According to r²SCAN+rVV10, the reaction LaI2* + Cl* + HI(g) → LaI3* + HCl(g) at a top La atom (originally bonded to 8 Cl) on LaCl$_{3}$(10$\bar{1}$0) (periodic surface cell, 1.96 nm² in area) (remark: not checked against measurements; a state may be metastable) has an energy of reaction for ligand uptake of 0.16 eV.
According to HSE06-D3(BJ)//r²SCAN+rVV10, the reaction Cr(CH3)* + F* + CH4(g) → Cr(CH3)2* + HF(g) at a top Cr atom (originally bonded to 5 F) on CrF3(01-12) at its fivefold site (1.27 nm² cell) (remark: not checked against measurements; a state may be metastable) has an energy of reaction for ligand uptake of 3.10 eV.
At the RPBE//r²SCAN+rVV10 level, the reaction Cu* + Cl* + Hacac(g) → Cu(acac)* + HCl(g) at a top Cu atom (originally bonded to 3 Cl) on CuCl(110) (periodic surface cell, 1.60 nm² in area) (remark: not checked against measurements; the whole slab distorted, so it may not be the real surface) shows an energy of reaction for ligand uptake of 1.52 eV.
At the ωB97M-V//r²SCAN+rVV10 level, the reaction Hf(C2H5)* + F* + C2H6(g) → Hf(C2H5)2* + HF(g) at a top Hf atom (originally bonded to 6 F; already out on the surface, 6.3 Å from its lattice site) on fluorinated m-HfO$_{2}$($\bar{1}$11) with 18.3 F/nm² (after surface restructuring, in a cell of 1.31 nm²) (remark: not checked against measurements; the surface has many rebuilt forms, and lower ones may exist; the surface is metastable, as it has a lower form) shows an energy of reaction for ligand uptake of 2.41 eV.
According to RPBE//r²SCAN+rVV10, the reaction Ga(NMe2)2* + F* + Ga(NMe2)3(g) → Ga(NMe2)3* + GaF(NMe2)2(g) at a top Ga atom (originally bonded to 6 F) on GaF3(01-12) at its sixfold site (2.01 nm² cell) (remark: not checked against measurements; a state may be metastable) has an energy of reaction for ligand uptake of -0.54 eV.
At the r²SCAN+rVV10 level, the reaction Zn(acac)* + F* + Sn(acac)2(g) → Zn(acac)2* + SnF(acac)(g) at a top Zn atom (originally bonded to 5 F) on ZnF$_{2}$(101) (periodic surface cell, 1.32 nm² in area) (remark: not checked against measurements; a state may be metastable) shows an energy of reaction for ligand uptake of -0.45 eV.
At the r²SCAN+rVV10 level, the reaction Ga(OH)* + Cl* + H2O(g) → Ga(OH)2* + HCl(g) at a top Ga atom (originally bonded to 3 N and 2 Cl) on GaN(0001) with 0.75 ML Cl (relative to top-layer Ga) (periodic surface cell, 1.05 nm² in area) (remark: not checked against measurements; the polar slab has an unscreened field) shows an energy of reaction for ligand uptake of 0.24 eV.
According to r²SCAN+rVV10, the reaction Si(OiPr)* + iPrOH(g) → Si(OiPr)2* + H* (on O) at a top Si atom (originally bonded to 4 O) on amorphous SiO$_{2}$ presenting 1.4 free OH per nm² (periodic surface cell, 1.45 nm² in area) (remark: not checked against measurements; a state may be metastable; another Si also takes a fifth neighbour, which the equation doesn't show; one patch of a glass that a learned potential made; the site is in a strained three-membered ring; the surface is metastable, as it has a lower form) has an energy of reaction for ligand uptake of -0.86 eV.
At the rev-vdW-DF2//r²SCAN+rVV10 level, the reaction Zr(OH)* + F* + H2O(g) → Zr(OH)2* + HF(g) at a top Zr atom (originally bonded to 6 F) on β-ZrF$_{4}$ (100) surface (periodic surface cell, 1.54 nm² in area) (remark: not checked against measurements) shows an energy of reaction for ligand uptake of 0.29 eV.
At the ωB97M-V//r²SCAN+rVV10 level, the reaction MgCl2(PEt3)* + PEt3(g) → MgCl2(PEt3)2* at a top Mg atom (originally bonded to 5 O) on MgO(100) at zero adsorbate coverage (periodic surface cell, 1.41 nm² in area) (remark: not checked against measurements; a state may be metastable; crowded by its periodic images) shows an energy of reaction for ligand uptake of -0.79 eV.
At the r²SCAN+rVV10 level, the reaction Ti(Me2amd)2* + F* + H(Me2amd)(g) → Ti(Me2amd)3* + HF(g) (Me2amd = N,N'-dimethylacetamidinate) at a top Ti atom (originally bonded to 4 O and 2 F) on fluorinated anatase TiO2(101), with 10.3 F per nm² (1.16 nm² cell) (remark: not checked against measurements; a state may be metastable; crowded by its periodic images) shows an energy of reaction for ligand uptake of 1.44 eV.
According to RPBE//r²SCAN+rVV10, the reaction Zr(OH)2* + F* + H2O(g) → Zr(OH)3* + HF(g) at the added Zr atom (originally bonded to 6 F) on β-ZrF$_{4}$(100) bearing one additional ZrF$_{4}$ unit (periodic surface cell, 1.54 nm² in area) (remark: not checked against measurements) has an energy of reaction for ligand uptake of 0.56 eV.